r2SCAN+rVV10 run on a shorted capacitor of tetragonal (P42/nmc) Hf0.5Zr0.5O2 (100) between O-ended IrO2(100) electrodes, 8 cation planes thick, ordered alloy, clamped to the polar phase's lattice, pseudocubic indices, fourfold axis in the plane along the polar phase's long axis, rutile IrO2 strained to fit the film, abrupt single-domain model, at the wider of its two interfaces (remark: not checked against measurements; an electrode reconstructed; the film reconstructed here) finished: 2D density of Zr(film)···Ir(electrode) close contacts = 7.6 per nm², shortest Zr(film)–Ir(electrode) distance = 2.90 Å, average length of interfacial contacts between Zr atoms of the film and Ir atoms of the electrode = 3.43 Å